First-principles data

We ran PBEsol ΔSCF on r2SCAN+rVV10 geometries on a C atom (bonded to H and 3 F) of intact adsorbed CHF3 on clean C54 TiSi2(001) surface (surface coverage 0.64 nm⁻²) (remark: not checked against measurements; the thin slab distorts; the surface is metastable, as it has a lower form) and found that its C 1s binding energy plus the adsorbate-free surface's work function, minus the 1s binding energy of C bonded to H and 3 F in gas-phase CHF3 is -2.72 eV.
When an adlayer of (CH3)3CN on Mo/N-terminated β-Mo2N(001) (1.62 nm² cell) is calculated with optB88-vdW//rev-vdW-DF2 (remark: not checked against measurements), the Ē_f per adsorbate (θ = 0.6 nm⁻², zero of energy: CH4(g), NH3(g), H2(g)) is 1.25 eV, the Ē_f per adsorbate (θ = 1.2 nm⁻², zero of energy: CH4(g), NH3(g), H2(g)) is 1.26 eV, the Ē_f per adsorbate (θ = 1.9 nm⁻², zero of energy: CH4(g), NH3(g), H2(g)) is 1.28 eV, the Ē_f per adsorbate (θ = 2.5 nm⁻², zero of energy: CH4(g), NH3(g), H2(g)) is 1.49 eV, the Ē_f per adsorbate (θ = 3.1 nm⁻², zero of energy: CH4(g), NH3(g), H2(g)) is 1.61 eV and the Ē_f per adsorbate (θ = 3.7 nm⁻², zero of energy: CH4(g), NH3(g), H2(g)) is 1.68 eV.
When the reaction InFBr(g) + e⁻ → InBr(g) + F⁻(g) is calculated with B2GP-PLYP-D3(BJ)//ωB97X-D3(BJ) (remark: not checked against measurements), the thermodynamic threshold (T = 0 K) is -0.69 eV.
We ran r2SCAN+rVV10 on phenol adsorbed on methylated amorphous SiO2 with 2.8 Si-CH3/nm² and 1.4 OH/nm² (model of SiOCH) (A = 1.45 nm² per cell) (remark: one patch of a glass that a learned potential made; the slab may have a lower form) and found that its μ_cell(after adsorption) − μ_cell(before adsorption), positive for the positive end outward is -0.12 e Å, its ΔE_ZPE of adsorption is 0.05 eV and its entropy change upon adsorption within the harmonic approximation, T = 250 °C, p = 1 bar is -179 J/(mol K).
When an ordered monolayer of the phosphonic acid C8H19O3P (R-PO(OH)2 → RPO3H* + ½ H2, R = octyl) on pristine Cu(100) is calculated with BEEF-vdW on rev-vdW-DF2 geometries (remark: not checked against measurements; a small difference, which magnifies errors), the differential reaction energy per molecule from 3.94 to 4.51 molecules/nm² (negative = favorable) is -2.6 eV.
When the gas-phase reaction Se(OH)2 → Se(OH) + OH is calculated with a collision-limit estimate on ωB97M-V//PBE0-D3(BJ) (remark: not checked against measurements), the log₁₀ of the upper-bound high-pressure-limit rate coefficient in s⁻¹ at 200 °C is -13.5, the log₁₀ of the upper-bound high-pressure-limit rate coefficient in s⁻¹ at 300 °C is -8.0 and the log₁₀ of the upper-bound high-pressure-limit rate coefficient in s⁻¹ at 400 °C is -4.2.
We ran ωB97M-V/C-PCM//B3LYP-D4 on the wet-etch reaction in which aqueous H2F3⁻ breaks the Si-Si bond of silicon modeled as a Si(OH)3-SiH3 cluster (3 added explicit waters, c(etchant) = 1 mol/L, along the associative path) (remark: this method missed its lab check) and found that its Gibbs free energy of the reactant complex relative to the separated reactants at 25 °C is 12.5 kJ mol⁻¹, its Gibbs energy of activation Δ‡G for TS1 measured from the isolated reactants (formation of the Si-F bond, 25 °C) is 54.4 kJ mol⁻¹, its free energy of the adduct intermediate relative to the isolated reactants at 25 °C is 35.3 kJ mol⁻¹, its G(TS2) − G(separated reactants) for Si–Si breaking with 4 H transfers at 25 °C is 53.8 kJ mol⁻¹ and its ΔG(separated reactants → product complex) at 25 °C is -123.5 kJ mol⁻¹.
We ran RPBE//rev-vdW-DF2 on the reaction N2H4* + Cl* → NH2NH* + HCl* on Rh(111) precovered with 6.0 Cl per nm² (1.01 nm² cell) (remark: not checked against measurements) and found that its surface reaction energy ΔE, each adsorbate in its own cell is 0.79 eV.
When the reaction [C2H2N3]* + MoO2Cl2 → Cl* + [C2H2N3]MoO2Cl at a full inhibitor layer of 1,2,4-triazole (bound by triazole + NH2* → C2H2N3* + NH3; 3.4 per nm²) on non-crystalline Si3N4 with 4.3 surface NH2 and 4.3 surface NH per square nanometer (A = 1.16 nm² per cell) is calculated with ωB97M-V//r2SCAN+rVV10 (remark: not checked against measurements; an unconfirmed saddle; its edge-sharing tetrahedra may be unusually reactive; one patch of a glass that a learned potential made; the slab has a lower form), the E_TS relative to the separated reactants is 0.44 eV and the activation barrier from the adsorbed state is 1.75 eV.
We ran LAK on r2SCAN geometries on an O atom (bonded to 1 In, 1 Ga and 2 Zn; 3.17 Å from the defect) at interstitial H (charge -1; as a hydroxyl; nearest metals Ga at 2.4 Å, Zn at 2.5 Å, Ga at 2.5 Å, Zn at 2.7 Å and Zn at 2.8 Å) in amorphous phase of InGaZnO4 (3 K/ps quench) (remark: such values missed their lab check; a learned potential made the glass; it may ionize in a larger cell; metals trap two of the electrons, and in HSE06 such forms are almost never as stable as charge +1; includes a lasting rearrangement of the glass) and found that its electric quadrupole coupling constant C_Q of the O-17 nucleus is 1.83 MHz.
We ran HSE06 at r2SCAN's lattice on the boron–oxygen complex (B_{C}–O_{i}) in 4H-SiC in P63mc (4H polytype, charge +1, Cs symmetry, local vibrational mode: the 3rd highest of 4, mainly a stretch of Si-O, in a phonon gap) (remark: its lab check passed, but had no case like this) and found that its vibrational frequency in the harmonic approximation is 683 1/cm.
When an O atom (bonded to 2 H, and to Al of the surface; donating an H bond to O) of intact adsorbed H2O on amorphous Al2O3 with 7.2 OH per nm² (coverage 0.90 per nm²) is calculated with PBEsol ΔSCF on r2SCAN+rVV10 geometries (remark: not checked against measurements; one small patch, and a learned potential made the glass; the surface is metastable, as it has a lower form), the ΔE_B(O 1s) relative to O bound to 2 H in H2O(g) is -1.82 eV.
We ran ωB97M-V//ωB97X-D3(BJ) on the gas-phase dissociation CF3CH=CHCF3⁻ → CF3CHCHCF2⁻ + F (parent molecule: (E)-1,1,1,4,4,4-hexafluoro-2-butene) (remark: not checked against measurements) and found that its ΔE of dissociation at 0 K is 3.76 eV.
We ran PBEsol ΔSCF on r2SCAN+rVV10 geometries on an O atom (in H2HfO2; bonded to H and Hf) of the adsorbed product of the step O-H* + O-Hf(OH)3* → (O)2Hf(OH)2* + H2O (earlier: HfCl4 binds at O-H and loses Cl as HCl, then H2O replaces the grafted group's Cl with OH, releasing HCl (three times)) on hydroxylated monoclinic HfO2(-111), with 2.3 terminal OH and 2.3 bridging OH per nm² (coverage 0.76 per nm²) (remark: its lab check passed, but had no case like this; the product may have lower forms) and found that its O 1s core-electron binding energy (CEBE) from the adsorbate-free substrate's vacuum level on a scale anchored to one measured line is 537.13 eV and its ΔE_B(O 1s) relative to the substrate line is 1.78 eV.
We ran RPBE-D3//r2SCAN+rVV10 on WF6 adsorbed on hydroxylated bixbyite In2O3(111), with 3.4 bridging OH per nm² (coverage 0.56 per nm², intact) (remark: not checked against measurements; at best metastable, as a reacted form is lower in r2SCAN+rVV10; a bond of the surface opens) and found that its E_ads (negative for stable adsorption) is -1.03 eV.
We ran r2SCAN+rVV10 on anatase-type TiO2 with Ti-site co-doping by 4 Sc and 4 Sb per 8 formula units (lowest-energy arrangement identified, zero stress, space group I-4m2) (remark: not checked against measurements) and found that its shortest lattice parameter is 3.916 Å, its intermediate unit-cell length is 3.916 Å, its max(a, b, c) is 10.355 Å, its formula-unit volume is 39.71 Å^3 and its Δr_max from ideal atomic positions is 0.20 Å.